Calculated properties

compound & symmetry & theory & result \\
\hline
Mg11Ni24VO36 & Cmmm & r²SCAN+U & largest atomic moment 2.23 μB; magnetisation 0.05 T; lead of parallel spins over the best other order -72 meV per magnetic atom \\
MnMo$_{2}$Si$_{2}$ & P4/mbm & r²SCAN & density 7.17 g/cm³; energy above competing phases 30 meV/atom; cohesive energy 5.14 eV/atom; states at Fermi level 0.24 per eV per atom \\
Ba$_{8}$CsO$_{8}$ & Cmmm & r²SCAN+rVV10 & bulk modulus 28 GPa \\
CsSi$_{3}$BP$_{4}$(001) slab & P1 & band alignment in G0W0 (on r²SCAN's bands) & ionisation energy by G0W0 2.27 eV; electron affinity by G0W0 at the most stable face -0.16 eV \\
La2Cu2Te3Se & P-1 & r²SCAN & density 6.71 g/cm³; energy above competing phases 22 meV/atom; cohesive energy 4.42 eV/atom \\
CrAl$_{2}$Te$_{4}$ & P$\bar{3}$m1 & r²SCAN+rVV10 & density 4.88 g/cm³; energy above competing phases 40 meV/atom; cohesive energy 3.49 eV/atom; states at Fermi level 0.30 per eV per atom \\
Mg3HgS2Br4 & C2/m & HSE06 & net moment 0.00 μB per atom \\
luzonite-type Ga$_{3}$InAs$_{4}$ & - & r²SCAN+rVV10 & bulk modulus 70 GPa \\
InIrNd & P$\bar{6}$2m & r²SCAN & density 11.11 g/cm³; energy above competing phases -6 meV/atom; states at Fermi level 0.76 per eV per atom \\
AgSb$_{2}$Te$_{3}$Cl & P2$_{1}$/m & HSE06 & calculated least direct gap 0.83 eV \\
HfGeO$_{4}$ & P2/c & r²SCAN & energy of formation -2.77 eV per atom \\
Pt$_{2}$IrNi$_{2}$ & P6$_{3}$/mmc & r²SCAN & energy of formation -0.05 eV per atom \\
Ba4Ta2O9 & P63/m & r²SCAN & density 6.59 g/cm³; energy above competing phases -15 meV/atom; cohesive energy 6.52 eV/atom \\
SnCaF$_{6}$ & P$\bar{3}$1c & r²SCAN+rVV10 & energy of formation -3.35 eV per atom \\
Zr2Ta2PbSnC3 & P3m1 & r²SCAN & net moment 0.00 μB per atom \\
CaTa2O4 & Pbcm & HSE06 & energy of formation -2.76 eV per atom \\